DFT (PBEsol) predicts that Cl4 I2 Li3 Na3 (space group P2/m) (under biaxial strain of +1.5% in the (100) plane) has an effective mass of electrons of 0.40 m_0.

DFT (PBEsol) gives Hg1 Mg3 S3 Se1 (space group P3m1) an effective mass of electrons of 0.17 m_0.

DFT (LDA) gives the magnesium zinc oxide MgZn3O4 (space group Amm2) an effective mass of electrons of 0.22 m_0.

DFT (PBEsol) gives TiZrO4 (space group R-3m) (at 20 GPa) an effective mass of electrons of 1.27 m_0.